Within DFT-PBE, MgAu2SiS4 (Pmn21) is found to have a Debye characteristic temperature from elastic data of 139.8 K.